Computed values

At the r²SCAN+SOC level, LaBrClI (Pm) (+2.25% shear strain between [100] and [010]) shows a calculated min. direct gap of 2.759 eV.
At the DFT-r2SCAN level, CuAu (Pm-3m, No. 221) shows a lattice parameter a of 3.072 Å, a density ρ of 14.92 g cm⁻³ and a nearest-neighbor distance averaged over all atoms of 2.661 Å. Experimentally, CuAu (tetra-auricupride, P4/mmm) has a density of 15.03 g/cm³.
At the MACE-MPA-0 (machine-learned potential) level, RhPt2Si (C2/m) shows a K0 of 215 GPa.
According to DFT-r2SCAN, Ga4NAs2Sb (I-4, No. 82) (remark: doubtful: the gap is so narrow that the bands may be crossed or inverted) has a calculated band gap of 0.02 eV.
At the DFT-r2SCAN level, dicopper tin trisulfide (Imm2, No. 44) (+1% biaxial strain in the (001) plane) shows a maximum distance from S to its first-shell neighbors of 2.518 Å and an out-of-plane strain normal to (001) of -1.300 %.
At the r²SCAN0 level, NiScAs (F-43m, No. 216) (-1.5% biaxial strain in the (001) plane, other dimensions held) shows a calculated band gap of 1.40 eV.
At the DFT-PBEsol level, spinel germanium(IV) nitride (at 5 GPa) shows an atomic volume of 9.8 Å^3/atom.
According to DFT-r2SCAN, Sr2AuCoSi2 (P-4m2) (remark: not the ground state) has a magnetization M of 0.23 μB per atom.
According to DFT-PBEsol, LiSr2O6I (R-3) has a K0 of 87 GPa.
At the WC level, Ba2CN2BrCl (Cm, No. 8) shows a Ba2CN2Br2–Ba2CN2Cl2 mixing energy (C2/m endmembers as reference) of 5.7 meV per atom.
According to DFT-HSE06, Al4Ti (R-3m, No. 166) has an electronic density of states near the Fermi level (within about 0.2 eV) of 0.368 states/eV per atom.
According to DFT-r2SCAN, GaAg8 (I4/mmm, No. 139) has an atomic volume of 17.1 Å^3/atom.